Computed values

formula	symmetry	system	method	remark	result
WMoSiGe3	Cm	-	DFT-HSE06	-	electronic DOS in a window of about ±0.2 eV centered on the Fermi energy 0.075 states/eV per atom
Ta6W5Ru	Immm	(001) surface, 6.8 Å film	DFT-PBEsol	-	electronic DOS in a window of about ±0.2 eV centered on the Fermi energy 1.093 states/eV per atom
Ti2TaNbC4	P4mm, No. 99	(110)-oriented surface, 8.8-Å-thick slab	DFT-HSE06	-	electronic DOS in a window of about ±0.2 eV centered on the Fermi energy 0.161 states/eV per atom
PuRu2Si2	I4/mmm, No. 139	(100)-oriented surface, 4.1-Å-thick slab	DFT-HSE06	-	electronic DOS in a window of about ±0.2 eV centered on the Fermi energy 0.446 states/eV per atom; spin polarization near E_F 10.34 %
BaCaAu2	Fm-3m, No. 225	-	DFT-HSE06	-	electronic DOS in a window of about ±0.2 eV centered on the Fermi energy 0.522 states/eV per atom; average electron speed at the Fermi level 6.801 10⁵ m/s
MnAsSe4	C2/m, No. 12	2D slab, 1 monolayer	r²SCAN+rVV10	-	electronic DOS in a window of about ±0.2 eV centered on the Fermi energy 0.324 states/eV per atom; spin polarization near E_F 1.61 %; maximum local spin moment 3.209 μB
RhCo3	Pm-3m, No. 221	(311)-oriented surface, 4.3-Å-thick slab	PBEsol+SOC	-	electronic DOS in a window of about ±0.2 eV centered on the Fermi energy 1.273 states/eV per atom; maximum local spin moment 1.908 μB; max. abs. orbital moment on a single atom 0.107 μB
HfZrAsP	P-3m1	(11-20) surface, 9.2 Å film	r²SCAN+SOC	-	electronic DOS in a window of about ±0.2 eV centered on the Fermi energy 0.417 states/eV per atom
BaAg4Sb2	P4_2/mnm, No. 136	(100)-oriented surface, 12.7-Å-thick slab	DFT-r2SCAN	-	electronic DOS in a window of about ±0.2 eV centered on the Fermi energy 0.268 states/eV per atom
Mg4YPt2	P4_2/mnm, No. 136	(001)-oriented surface, 6.7-Å-thick slab	DFT-PBEsol	doubtful	electronic DOS in a window of about ±0.2 eV centered on the Fermi energy 0.589 states/eV per atom
Fe2ZnAl	I-4m2, No. 119	(100)-oriented surface, 3.6-Å-thick slab	DFT-r2SCAN	-	electronic DOS in a window of about ±0.2 eV centered on the Fermi energy 0.603 states/eV per atom; maximum local spin moment 2.705 μB
Sc2HfGa	P4/mmm, No. 123	(110)-oriented surface, 9.0-Å-thick slab	DFT-PBEsol	-	electronic DOS in a window of about ±0.2 eV centered on the Fermi energy 1.252 states/eV per atom
RuPt2Ni2Al5	P4mm, No. 99	(110)-oriented surface, 8.5-Å-thick slab	TASK	-	electronic DOS in a window of about ±0.2 eV centered on the Fermi energy 0.394 states/eV per atom
La4YSn3	I4/mcm, No. 140	(101)-oriented surface, 13.9-Å-thick slab	r²SCAN+SOC	-	electronic DOS in a window of about ±0.2 eV centered on the Fermi energy 1.061 states/eV per atom
Ta2Co3Cu3	Cm, No. 8	(010)-oriented surface, 3.6-Å-thick slab	HISS	-	electronic DOS in a window of about ±0.2 eV centered on the Fermi energy 0.164 states/eV per atom; spin polarization near E_F -39.33 %; maximum local spin moment 1.847 μB
Mn2Fe5Al	I4/mmm	(100) surface, 5.8 Å film	HISS	-	electronic DOS in a window of about ±0.2 eV centered on the Fermi energy 0.190 states/eV per atom; spin polarization near E_F 44.53 %; maximum local spin moment 3.888 μB
Rh2AgSn2	P4/mbm, No. 127	(100)-oriented surface, 11.3-Å-thick slab	DFT-PBEsol	-	electronic DOS in a window of about ±0.2 eV centered on the Fermi energy 0.562 states/eV per atom
Fe2IrAl3	P4/mmm	(101) surface, 11.0 Å film	DFT-r2SCAN	doubtful	electronic DOS in a window of about ±0.2 eV centered on the Fermi energy 0.486 states/eV per atom; spin polarization near E_F -9.25 %; maximum local spin moment 3.004 μB
Sr2In2Al	C2/m, No. 12	(100)-oriented surface, 10.4-Å-thick slab	DFT-r2SCAN	-	electronic DOS in a window of about ±0.2 eV centered on the Fermi energy 0.811 states/eV per atom
BaMg2Si2	I4/mmm	(100) surface, 6.9 Å film	DFT-r2SCAN	-	electronic DOS in a window of about ±0.2 eV centered on the Fermi energy 0.480 states/eV per atom
Ag5Al3	C2/m, No. 12	(100)-oriented surface, 13.9-Å-thick slab	TM	-	electronic DOS in a window of about ±0.2 eV centered on the Fermi energy 0.283 states/eV per atom
Ir4RhAl5	P4/mmm, No. 123	(110)-oriented surface, 4.2-Å-thick slab	DFT-HSE06	-	electronic DOS in a window of about ±0.2 eV centered on the Fermi energy 0.393 states/eV per atom
rock-salt TaC	Fm-3m	(001) surface, 6.7 Å film	DFT-r2SCAN	-	electronic DOS in a window of about ±0.2 eV centered on the Fermi energy 0.305 states/eV per atom
MoCoSi	F-43m, No. 216	(110)-oriented surface, 3.9-Å-thick slab	DFT-PBEsol	-	electronic DOS in a window of about ±0.2 eV centered on the Fermi energy 1.211 states/eV per atom; spin polarization near E_F -1.64 %; maximum local spin moment 0.055 μB
Mo2GaC	R3m	(11-20) surface, 4.5 Å film	DFT-r2SCAN	-	electronic DOS in a window of about ±0.2 eV centered on the Fermi energy 0.599 states/eV per atom
Nb2B3	Cmcm, No. 63	-	HSE12s	-	electronic DOS in a window of about ±0.2 eV centered on the Fermi energy 0.237 states/eV per atom
AlSb	Cm, No. 8	(010)-oriented surface, 9.6-Å-thick slab	DFT-PBEsol	-	electronic DOS in a window of about ±0.2 eV centered on the Fermi energy 0.230 states/eV per atom
BaIrO3	P6_3mc, No. 186	(10-10)-oriented surface, 9.9-Å-thick slab	DFT-r2SCAN	-	electronic DOS in a window of about ±0.2 eV centered on the Fermi energy 0.415 states/eV per atom
Ir2MnTe6	-	(010)-oriented slab, slab thickness of about 8 Å, surface indexed in the ordered cell	DFT (LDA)	-	electronic DOS in a window of about ±0.2 eV centered on the Fermi energy 0.591 states/eV per atom; spin polarization near E_F -3.37 %; maximum local spin moment 3.172 μB
CaPd3Au2	R-3m	(0001) surface, 21.0 Å film	DFT-r2SCAN	-	electronic DOS in a window of about ±0.2 eV centered on the Fermi energy 0.453 states/eV per atom
VSn2Se6	R-3, No. 148	2D slab, 1 monolayer	rVV10	not the ground state; doubtful	electronic DOS in a window of about ±0.2 eV centered on the Fermi energy 0.563 states/eV per atom
FePd2Cu	I4/mmm, No. 139	(100)-oriented surface, 3.9-Å-thick slab	TASK	-	electronic DOS in a window of about ±0.2 eV centered on the Fermi energy 0.548 states/eV per atom; spin polarization near E_F -46.92 %; maximum local spin moment 3.607 μB